Computed values

Formula; Symmetry; System; Theory; Remark; Result
amorphous Al₂O₃ with 7.2 OH groups/nm²; -; "C atom (bonded to 2 H, N and C; one of 2 alike) of intact adsorbed HNEt2, coverage 0.90 × 10¹⁴ cm⁻²"; PBEsol ΔSCF on r²SCAN+rVV10 geometries; "not checked against measurements; one small patch, and a learned potential made the glass; the surface is metastable, as it has a lower form"; core-level C 1s binding-energy shift (relative to C bonded to 2 H, N and C in gaseous HNEt2) 0.18 eV
clean Ru(0001) surface after uptake of 23.8 O atoms/nm²; -; reaction H2O(g) → O(surface) + H2(g), A = 0.76 nm² per surface cell; RPBE//r²SCAN+rVV10; "r2SCAN+rVV10 missed its lab check; a rebuilt layer, which a real surface needn't reach; r2SCAN+rVV10's magnetism here may be an artefact"; coverage-averaged reaction energy, 0 → this coverage 1.10 eV
F_O defect in a-In-Zn-O (In/Zn = 5/1); -; for E_F at the conduction band minimum and ½F₂ and ½O₂ reservoirs, at the oxygen site formerly bound to indium at 2.09, 2.10 and 2.16 Å; HSE06 (relaxed in HSE06); "a learned potential made the glass; not checked against measurements; one site in one model; may include the glass's own relaxation; the ion has left its site, so it's more like an interstitial near a neutral vacancy"; energy of formation for charge state -1 0.85 eV
gas-phase dissociative ionization e⁻ + CoCp2 → CoCp⁺ + Cp + 2 e⁻; -; -; r²SCAN-D4//ωB97X-D3(BJ); "not checked against measurements; a ground state's spin is unsure"; 0 K thermochemical threshold energy 10.70 eV
OH⁻-induced splitting of SiF₃-OSi(OSiH₃)₃ (SiO₂ model cluster) at its Si–O bond under aqueous conditions; -; with 3 extra explicit water molecules and 1 M etchant, via an associative route other than the lowest route identified; PBE0-D3(BJ)/SMD//B3LYP-D4; "this method missed its lab check; rough, as a constrained structure stands in for a saddle; the vibrations don't confirm a saddle"; Gibbs free energy barrier at 25 °C (largest rise from the reactants or any preceding minimum) 69.3 kJ mol⁻¹
amorphous Si₃N₄ film surface with NH₂ and NH site densities of 4.3 and 4.3 nm⁻², respectively; -; "reaction N-H* + HfCl4 → N-HfCl3* + HCl at a full inhibitor layer of 2,2,6,6-tetramethyl-3,5-heptanedione (enol) (bound by Hthd + NH2* → C11H19O2* + NH3; 1.7 per nm²), A = 1.16 nm², P = 10 Pa"; transition-state theory on HSE06-D3(BJ)//r²SCAN+rVV10; "not checked against measurements; a higher saddle may lie on the way; its edge-sharing tetrahedra may be unusually reactive; one patch of a glass that a learned potential made; the slab has a lower form; with estimated vibrations"; "Arrhenius activation energy E_a with the adsorbed state as initial state, T = 250 °C 2.47 eV; base-10 logarithm of the unimolecular rate constant from the adsorbed state in s⁻¹ at 250 °C -13.0; log10 of the reactive sticking probability at 250 °C -25.8"
amorphous In-Zn-O with In:Zn = 2:1; -; "O atom (bonded to 2 In and 2 Zn; 2.73 Å from the defect) at interstitial H (charge -1; as a hydroxyl; nearest metals Zn at 2.5 Å, Zn at 2.6 Å, In at 2.6 Å, In at 2.6 Å and In at 2.8 Å)"; LAK on r²SCAN geometries; "such values missed their lab check; a learned potential made the glass; it may ionize in a larger cell; metals trap two of the electrons, and in HSE06 such forms are almost never as stable as charge +1; includes a lasting rearrangement of the glass"; ¹⁷O QCC (C_Q) 1.68 MHz
hydroxylated monoclinic ZrO2(-111), with 4.5 bridging OH per nm²; -; "reaction [C6H5N]H* + HfCl4 → [C6H5N]HfCl3* + HCl at a full inhibitor layer of aniline (bound by aniline + OH* → C6H6N* + H2O; 2.3 per nm²), 1.33 nm² cell"; r²SCAN+rVV10; not checked against measurements; overall reaction energy, separated reactants to separated products -0.88 eV
aqueous conversion of [Ce(NH3)(OH)(H2O)6]²⁺ (distorted square antiprismatic, doublet) to [Ce(NH3)(OH)(H2O)5]²⁺ (pentagonal bipyramidal, doublet); -; atom balance closed with H2O(liq); r²SCAN-D4/SMD//B3LYP-D4 with no outer waters; "not checked against measurements; Ce's f orbital was held fixed, which can move it by several kJ/mol"; standard Gibbs free energy change at 25 °C 4.1 kJ mol⁻¹
gas-phase reaction MoCp2H2 + H2 → MoCpH3 + CpH; -; -; PBE0-D3(BJ); "not checked against measurements; the saddle lies below the separated products; the products need a change of spin; oxidative addition wasn't searched"; "ΔH‡ (298 K), one step, relative to separated reactants 207.2 kJ mol⁻¹; entropy of the transition state relative to the separated reactants at 298 K and 1 bar, single step -105 J/(mol K)"
TiSi2; Fddd; free-standing 1 nm diameter [001] nanowire, with a the shortest axis and c the longest, 48 atoms per repeat, as Ti16Si32, 300 K, current along the wire; DFT (r2SCAN); "not checked against measurements; partly reconstructed from the ideal cut; magnetic here, unlike the bulk, perhaps spuriously; functionals differ widely on its moments; the k-mesh may miscount a channel"; "conductance in the ballistic limit 2.24 G₀; area-specific ballistic conductance G_bal/A 0.221 ×10¹⁵ S/m²; conductance per unit cross section relative to bulk in the ballistic limit 0.412; σ/σ_bulk (same constant τ) 0.118; G↑/(G↑ + G↓) in the ballistic limit (↑ = majority spin) 56 %"
the gas-phase reaction POCl3 + NH3 → POCl2(NH2) + HCl; -; -; r²SCAN-D4//PBE0-D3(BJ); not checked against measurements; ΔH(298 K) of reaction -21.4 kJ mol⁻¹
Zn₄SeS₃; P-43m, no. 215; Sb-for-Se substitution (Sb_Se), alloy with ordered site occupancies; hybrid DFT (HSE06); not checked against measurements; "ZPL energy for electron capture by the 0 charge state 1.70 eV; lattice reorganization energy λ (e⁻ capture, initial q = 0) 0.47 eV; mean phonon energy of the q → q − 1 electron-capture transition with q = 0 28 meV; Huang–Rhys factor (lower bound) for electron capture in the 0 charge state 17.0; classical activation energy for non-radiative electron capture by a centre of charge 0 0.80 eV; photoluminescence peak energy for radiative recombination of a conduction-band electron with the defect in charge state 0 1.23 eV"
GaN (wurtzite), Sc content 25% of cation sites; -; film orientation (0001), biaxial strain +2%, one Ga₃₆Sc₁₂N₄₈ SQS, switching path: uniform, via layered hexagonal; r²SCAN+rVV10; "this method missed its lab check; real films switch at far lower fields"; "intrinsic coercive field for forward switching, from the steepest slope of the energy path 23.6 MV/cm; backward intrinsic coercive field (maximum-slope estimate from the switching path) 23.6 MV/cm"
O in place of N in the a-ZrO₂ stack between TiN(001) electrodes; -; 4.2 Å deep in the electrode from interface 1, site with 6 Ti nearest neighbours, areal density 8.6×10¹³ cm⁻²; LAK; "one site in one model; not checked against measurements"; formation energy with E_F at the electrode Fermi level, relative to O₂ and N₂ molecules -1.80 eV
C; Fd-3m, no. 227; Nb on a lattice site (Nb_C); hybrid DFT (HSE06); -; "nearest-neighbor Nb-C distance (charge state +1) 1.82 Å; magnitude of the Nb displacement from its lattice site for defect charge +1 0.53 Å; nearest-neighbor Nb-C distance (charge state 0) 1.86 Å; magnitude of the Nb displacement from its lattice site for defect charge 0 0.10 Å; nearest-neighbor Nb-C distance (charge state -1) 1.88 Å; magnitude of the Nb displacement from its lattice site for defect charge -1 0.02 Å"
Ga–Hg pair (neutral atoms, isolated); -; lowest electronic state found, relative to the separated-atom limit; scalar-relativistic MP2; not checked against measurements; "interaction energy at a separation of 2.4 Å -0.036 eV; interaction energy at a separation of 2.6 Å -0.224 eV"
polycrystalline bcc Mo interconnect line with a 1 nm nonconducting liner; -; trench twice as deep as wide, 295 K, diffuse walls, grain length a third of the conductor's width; r²SCAN + a Boltzmann-Landauer line model; "not checked against measurements; some of the line model's inputs missed their lab checks; the grain boundaries' resistance may not be converged"; R/L at 12 nm trench width 1640 Ω/μm
amorphous InGaZnO_x (In/Ga/Zn molar ratio 1/3/2); -; 96 O atoms, sample 3, generated by quenching, no defect introduced; DFT (r2SCAN); "not checked against measurements; a learned potential made the glass"; "mean initial-state 1s binding energy of the 17 O atoms bound to 2 Ga and 1 Zn minus that of all O atoms -0.01 eV; mean initial-state 1s binding energy of the 7 O atoms bound to 2 Ga and 2 Zn minus that of all O atoms 0.27 eV; site-averaged O 1s binding energy shift ΔE_B neglecting final-state effects for the 7 atoms with a first coordination shell of 3 Ga, relative to the overall O average 0.01 eV; mean initial-state 1s binding energy of the 4 O atoms bound to 3 Ga and 1 Zn minus that of all O atoms 0.34 eV; mean initial-state 1s binding energy of the 8 O atoms bound to 1 Ga and 2 Zn minus that of all O atoms -0.26 eV; mean initial-state 1s binding energy of the 4 O atoms bound to 2 In and 1 Ga minus that of all O atoms -0.09 eV"
otherwise H-covered Ge(110); -; reaction SiH3Cl(g) → SiH2Cl* + H* (dissociative adsorption) at two bonded surface atoms (bare Ge and bare Ge), 1.36 nm² cell; RPBE//r²SCAN+rVV10; not checked against measurements; "E_ads before reaction (negative = bound) 0.20 eV; E(product) − E(separated reactants) -0.74 eV"
monoclinic HfO₂; P2₁/c, no. 14; Co-for-Hf substitution (Co_Hf), μ_tot(q = +2) = 3 μB, μ_tot(q = +1) = 2 μB, q = +2 in a metastable atomic configuration; hybrid DFT (HSE06); "the same atoms are lower as another defect; the spin is unsure; from an extrapolated curve; such values missed their lab check"; "lattice relaxation energy in charge state +2, starting from the relaxed structure of charge state +1 0.95 eV; Huang–Rhys factor for lattice relaxation after the charge-state change +1 → +2, evaluated in charge state +2 30"
amorphous InGaZnO_x (In/Ga/Zn molar ratio 4/1/1); -; "In atom (bonded to 5 O; to 4 O without the defect; 3.89 Å from the defect) at an O vacancy holding two H (charge +2; as one H on metal and a hydroxyl; the missing O was bonded to 4 In; nearest metals In at 2.1 Å, In at 2.2 Å, In at 2.3 Å, In at 2.7 Å and In at 3.6 Å)"; HSE06 on r²SCAN geometries; "such values missed their lab check, which had only other elements; a learned potential made the glass; includes a lasting rearrangement of the glass"; ¹¹⁵In C_Q 145 MHz
CoSi₂; Fm-3m, no. 225; fluorite lattice, pulled along [100], free to deform laterally and in shear; DFT (PBEsol); "the same calculation in r2SCAN missed its lab check; in r2SCAN an instability sets in before the peak"; tensile σ_ideal (first true-stress peak) 41.2 GPa
B2 IrGa; -; geometry optimized at the r²SCAN level; LAK; -; "Sharvin conductance per unit area through the (001) plane 0.408 ×10¹⁵ S/m²; Sharvin conductance per unit area through the (110) plane 0.383 ×10¹⁵ S/m²; Sharvin conductance per unit area through the (111) plane 0.384 ×10¹⁵ S/m²"